r2SCAN meta-GGA run on VN (P-6m2), Ca migration by the vacancy mechanism, on V's site, paired with a vacancy of V (remark: this method missed its lab check; a structure wasn't relaxed in its final electronic state) finished: activation energy of diffusion at a fixed vacancy concentration = 1.71 eV
optB86b-vdW on r²SCAN geometries run on TaN (P-62m), Al migration by the vacancy mechanism, on Ta's site, paired with a vacancy of Ta (remark: the same calculation in r2SCAN missed its lab check; may not be converged with the cell's size) finished: activation energy of diffusion at a fixed vacancy concentration = 4.02 eV
optB86b-vdW on r²SCAN geometries run on cubic cobalt disilicide (CoSi2) (Fm-3m), palladium diffusing by the vacancy mechanism, starting from Pd_Si + V_Si, lowest-energy pair with Pd moved to the Co site (remark: the same calculation in r2SCAN missed its lab check; a structure wasn't relaxed in its final electronic state; an upper bound) finished: activation energy of diffusion at a fixed vacancy concentration = 0.88 eV
PBEsol on r²SCAN geometries run on Ru2Al3 (I4/mmm), Re migration by the vacancy mechanism, on Al's site, paired with a vacancy of Al (remark: the same calculation in r2SCAN missed its lab check) finished: activation energy of diffusion at a fixed vacancy concentration = 0.78 eV